Computed values

tetragonal LiYB4H16 [No. 111], Vac_H[0] (site 1 of 3), 44-atom cell, from the pure elements / r2SCAN+rVV10 (remark: doubtful: it includes the strain energy of another functional's geometry) / ΔEf 1.8 eV
PbBi2Po4 [R-3m], sheet, 1 layer / HSE06 / ionization energy 5.1 eV